First-principles data

Crystal & Space group & Case & Method & Result \\
\hline
NbTi3O8 & P2/m & +0.5% biaxial strain in the (010) plane & DFT-PBEsol & lattice constant a 4.680 Å; lattice constant b 2.943 Å; lattice constant c 9.368 Å; density 4.690 g/cm³; mean distance to the nearest neighbour 1.967 Å; shortest distance from Ti to its first shell of neighbours 1.931 Å \\
orthorhombic Mn$_3$AuZn$_2$ & Cmmm & +0.8% [001] uniaxial strain & DFT-PBEsol & lattice constant a 3.826 Å; lattice constant b 11.54 Å; lattice constant c 3.759 Å; density 9.854 g/cm³; mean distance to the nearest neighbour 2.657 Å; shortest distance from Au to its first shell of neighbours 2.682 Å \\
HfZrO4 & P-4m2 & -0.8% biaxial strain in the (001) plane & DFT-PBE & lattice constant a 3.577 Å; lattice constant c 5.273 Å; density 8.215 g/cm³; mean distance to the nearest neighbour 2.064 Å; shortest distance from Hf to its first shell of neighbours 2.058 Å; longest distance from Hf to its first shell of neighbours 2.058 Å \\
Mg2Zn2SeTe3 & Fmm2 & -1% uniaxial strain along [100] & DFT-r2SCAN & lattice constant a 8.578 Å; lattice constant b 8.724 Å; lattice constant c 12.48 Å; density 4.561 g/cm³; mean distance to the nearest neighbour 2.579 Å; shortest distance from Zn to its first shell of neighbours 2.501 Å \\